Within a mean-field microkinetic model on r2SCAN+rVV10//rev-vdW-DF2 (worse than guessing on published processes), thermal ALD of ruthenium on a Ru(0001) surface from Ru(hfac)2(CO)2 (hfac = hexafluoroacetylacetonate) followed by N2H4 (doses: 10 Pa for 2 s then 100 Pa for 10 s, with 5 s purges, hfac: hexafluoroacetylacetonate) (remark: this model missed its lab check; the model has no sink for the precursor's carbon, so any that stays limits growth; self-limited growth, with solid C favoured) is found to have a net Ru gain per ALD cycle at a substrate temperature of 300 °C of 0.41 atoms/nm².